r2SCAN meta-GGA gives MoAlB MAB phase in Cmcm a mean interband ε2 from 800 to 2500 nm of 17. r2SCAN meta-GGA predicts that Mo1 Ta3 Zr2 in R-3m has a mean interband ε2 from 800 to 2500 nm of 49. r2SCAN meta-GGA gives Al2 Au1 Pt1 Zr2 in P-6m2 a mean interband ε2 from 800 to 2500 nm of 22. r2SCAN meta-GGA predicts that Ti3VGa2 in Cmmm has a mean interband ε2 from 800 to 2500 nm of 33. r2SCAN meta-GGA gives Mo1 W1 Zr1 in Imma a mean interband ε2 from 800 to 2500 nm of 33. r2SCAN meta-GGA predicts that Hf3 In1 P1 in Cmcm has a mean interband ε2 from 800 to 2500 nm of 24. r2SCAN meta-GGA predicts that Ag1 Sc1 Sn1 in P-62m has a mean interband ε2 from 800 to 2500 nm of 25. r2SCAN meta-GGA gives Ag1 Au2 Pd5 in Pbam a mean interband ε2 from 800 to 2500 nm of 37.